rhombohedral LuLiC2O6 [R-3], substitutional Zn impurity at the Li site, substituted fraction x = 1/4 by vdW-DF-C09 (remark: doubtful: it includes the strain energy of another functional's geometry) => substitution energy 4.42 eV
tetragonal Mo3B2 [P4/mbm], substitutional Pd impurity at the Mo site (6-fold site), substituted fraction x = 1/18 by TM (remark: doubtful: it includes the strain energy of another functional's geometry) => substitution energy 1.79 eV
Hf2ZrTi2S10 [P3m1], Br substituting for S (site 8 of 10), 1 in 30 by r2SCAN+rVV10 => substitution energy 0.35 eV
trigonal NbHfTe4 [P-3m1], substitutional Al impurity at the Nb site, substituted fraction x = 1/4 by r2SCAN (remark: doubtful: it includes the strain energy of another functional's geometry) => substitution energy 0.56 eV
CrB-type ZrSi, substitutional Ga impurity at the Si site, substituted fraction x = 1/12 by rev-vdW-DF2 (remark: doubtful: it includes the strain energy of another functional's geometry) => substitution energy 0.37 eV
hexagonal Zn3CuNb2 [P6_3/mmc], substitutional Al impurity at the Zn site, substituted fraction x = 1/18 by PBEsol => substitution energy -0.74 eV
trigonal AlGa7Te2Se6 [P3m1], substitutional In impurity at the Ga site (site 3 of 7), substituted fraction x = 1/28 by rVV10 => substitution energy 0.22 eV
MgLaNO [Pmc21], Au substituting for Mg, 1 in 8 by PBEsol (remark: doubtful) => substitution energy 2.99 eV